DFT results

PBEsol gives Cl(i) in zinc-blende BAs (defect charge of +1) (remark: from a small supercell, whose images affect the defect strongly; rough, as an atom is too loosely held to be harmonic) a radial force constant of the shortest Cl–B pair of 16.1 eV/Å², a radial force constant of the shortest Cl–As pair of 16.4 eV/Å², a bond-stretching force constant between chlorine and its 2nd closest boron atom of 3.3 eV/Å² and a bond-stretching force constant between chlorine and its 2nd closest arsenic atom of 7.0 eV/Å².